Simulation summary

Task: estimate the vdW-DF2 result for adsorbed InCl₃ on bare Mo(110) (coverage 0.89 per nm², reacted: split into In (on Mo) and 3 × Cl (on Mo), 3 In-Cl bonds opened).
Answer: shortest adsorbate–surface Cl–Mo distance 2.57 Å